{"formula": "fcc yttrium(II) hydride", "xc": "GGA-PBEsol", "electrical resistivity at 300 K [μΩ-cm]": 12.8}
{"formula": "AsPtRb", "sg": "P2₁3", "xc": "r²SCAN", "electrical resistivity at 300 K [μΩ-cm]": 46.3}